Computed values

* ordered Ge0.25Si0.75O2 (space group C2), under biaxial strain of -0.8% in the (001) plane: GGA-PBEsol lattice constant a 7.058 Å, unit cell dimension b 7.053 Å, cell parameter along the c axis 7.003 Å, volumetric mass density 2.714 g/cm3, average nearest-neighbor distance 1.634 Å, minimum first-shell distance around Ge 1.741 Å
* aluminum nitride (space group F-43m), under biaxial strain of -1% in the (111) plane: GGA-PBEsol lattice constant a 4.354 Å, volumetric mass density 3.299 g/cm3, average nearest-neighbor distance 1.883 Å, minimum first-shell distance around N 1.883 Å, distance from nitrogen to the furthest atom in its first coordination sphere 1.892 Å, out-of-plane strain normal to (111) 0.372 % [experiment: unstrained AlN (hexagonal, P63mc): density 3.2 g/cm³; unstrained AlN (zincblende, F-43m): a = 4.38 Å]
* beta-Sn3N4 (space group P63/m): GGA-PBE lattice constant a 8.939 Å, cell parameter along the c axis 3.472 Å, volumetric mass density 5.698 g/cm3, average nearest-neighbor distance 2.052 Å, minimum first-shell distance around Sn 2.048 Å, distance from tin to the furthest atom in its first coordination sphere 2.077 Å [experiment: Sn3N4 (γ, spinel, Fd-3m): density 7.42 g/cm³]
* SrHfTe6 (strontium hafnium telluride), free-standing 2D crystal: GGA-PBEsol lattice constant a 4.289 Å, average nearest-neighbor distance 3.051 Å, out-of-plane distance between the outermost atoms 9.126 Å, minimum first-shell distance around Te 2.910 Å, distance from tellurium to the furthest atom in its first coordination sphere 3.792 Å